DFT results

GGA-PBE run on skutterudite Os₄EuSb₁₂ finished: spin moment at the Eu site = 6.81 Bohr magnetons, spin moment at the Os site = 0.08 Bohr magnetons
GGA-PBEsol run on Al in Fm-3m finished: sound velocity, longitudinal = 6.78 km/s, transverse sound velocity = 3.46 km/s, Debye temperature = 456 K; vs experiment: longitudinal speed of sound 6300 m/s (typical value), transverse speed of sound 3.111 km/s (isotropic, derived from tabulated elastic moduli), Debye temperature 390 K (fcc, calorimetric, approximate)
HSE run on α-WB in I4₁/amd finished: modulus of elasticity in shear (isotropic) = 231 GPa, Young's modulus (isotropic average) = 574 GPa, isotropic Poisson's ratio = 0.243, elastic stiffness c11 = 624 GPa, elastic stiffness c12 = 243 GPa, elastic stiffness c13 = 245 GPa; vs experiment: WB (β, orthorhombic Bf CrB-type, Cmcm): Young's modulus 608 GPa
QSGW run on orthorhombic PbCl₂, at the r2SCAN+rVV10 geometry finished: calculated min. direct gap = 6.59 eV; vs experiment: band gap 4.86 eV (orthorhombic, 5 K, from n=1 and n=2 excitons, assumed hydrogenic, exciton series)